DFT results

HfZrO4 (HZO) (Pc, #7), fluorine replacing oxygen, polar o-phase, alternating Hf/Zr (001) layers, q = 0, 3-coordinate O site, defect point group C1
functional: DFT-r2SCAN
shortest F–Zr bond length at the defect: 2.201 Å
total spin moment m_spin: 1 Bohr magnetons